| Compound | System | Method | Remark | Result |
|---|---|---|---|---|
| Al(acac)3 adsorbed on α-cristobalite SiO2(101) with 4.9 single silanols per nm² | adsorbed without dissociation, 0.61/nm² | r2SCAN+rVV10 | - | shortest hydrogen bond (O-H···O, from the surface's H to the acceptor) 1.75 Å; largest change in Al-O bond length on adsorption 0.027 Å; largest change in C-O bond length on adsorption 0.020 Å; largest change in C-C bond length on adsorption -0.010 Å |
| SiH3(OH) on hydroxylated α-Al2O3(0001) with 15.3 bridging OH per nm² | adsorbed without dissociation, 0.73/nm² | r2SCAN+rVV10 | - | shortest hydrogen bond (O-H···O, from the adsorbate's H to the acceptor) 1.53 Å; largest change in O-H bond length on adsorption 0.057 Å; largest change in Si-O bond length on adsorption -0.012 Å; largest change in Si-H bond length on adsorption 0.008 Å |
| NO adsorbed on Si(100)-(2×1) with one OH and one H per dimer, all OH on the same side of the row | adsorbed without dissociation, 0.85/nm² | r2SCAN+rVV10 | at best metastable, as a reacted form is lower in r2SCAN+rVV10 | shortest hydrogen bond (O-H···N, from the surface's H to the acceptor) 2.07 Å; largest change in N-O bond length on adsorption -0.002 Å |